DFT results

crystal; symmetry; system; theory; remark; result
ordered Hf₀.₅Zr₀.₅O₂; P2₁; arsenic on the zirconium site (AsZr), chemically ordered alloy; r2SCAN with HSE06 band edges; this method missed its lab check; "maximum stable charge state 1 e; lowest charge state that is stable -1 e"
monoclinic hafnium oxide; -; silver on the hafnium site (AgHf); DD-RSH-CAM; -; "maximum stable charge state 1 e; lowest charge state that is stable -3 e"
CuAu-ordered Ga₀.₅Al₀.₅As; -; lead on the gallium site (PbGa), chemically ordered alloy; DD-RSH-CAM; this method missed its lab check; "maximum stable charge state 1 e; lowest charge state that is stable -1 e"
cubic boron arsenide; F4̄3m; silicon at an interstitial site (Siᵢ); DD-RSH-CAM; "a lower state may be missing; this method missed its lab check"; "maximum stable charge state 2 e; lowest charge state that is stable -1 e"
monoclinic As2Se3; P21/c; interstitial Ru; r2SCAN+rVV10 with HSE06 band edges; a lower state may be missing; "maximum stable charge state 2 e; lowest charge state that is stable -2 e"
polar orthorhombic zirconia; -; vanadium on the zirconium site; r2SCAN with HSE06 band edges; "a further charge may be stable; this method missed its lab check"; "maximum stable charge state 1 e; lowest charge state that is stable -2 e"
alpha-tellurium dioxide; P4₁2₁2; sodium on the tellurium site (NaTe); HSE06; -; "maximum stable charge state 1 e; lowest charge state that is stable -3 e"
2H-tungsten diselenide; P6₃/mmc; phosphorus on the tungsten site (PW); HSE06; this method missed its lab check; "maximum stable charge state 0.00 e; lowest charge state that is stable -1 e"
hafnium silicate; I4₁/amd; molybdenum on the silicon site (MoSi); HSE06; a further charge may be stable; maximum stable charge state 2 e
indium nitride; -; sulfur on the nitrogen site (SN); DD-RSH-CAM; "a further charge may be stable; this method missed its lab check"; "maximum stable charge state 1 e; lowest charge state that is stable 0.00 e"
C; Fd-3m; S on C's site; r2SCAN with HSE06 band edges; -; "maximum stable charge state 2 e; lowest charge state that is stable -1 e"
ceria (CeO2); Fm-3m; Si on Ce's site; DD-RSH-CAM; -; "maximum stable charge state 4 e; lowest charge state that is stable 0.00 e"
zinc-blende aluminum phosphide; -; molybdenum at an interstitial site (Moᵢ); r2SCAN with HSE06 band edges; "a lower state may be missing; a charge may not be stable"; maximum stable charge state 3 e
AlSb; F-43m; S on Sb's site; r2SCAN+rVV10 with HSE06 band edges; this method missed its lab check; "maximum stable charge state 1 e; lowest charge state that is stable 0.00 e"
ordered inverse spinel zinc orthostannate; P4₁22; bismuth on the zinc site (BiZn), 4c site, 4-fold coordinated by oxygen, average site–O distance 1.99 Å; DD-RSH-CAM; "a further charge may be stable; the carriers may be the host's own; a charge may not be stable"; maximum stable charge state 3 e
monoclinic gallium oxide; -; carbon at an interstitial site (Cᵢ); DD-RSH-CAM; "a further charge may be stable; a lower state may be missing; this method missed its lab check"; "maximum stable charge state 4 e; lowest charge state that is stable 0.00 e"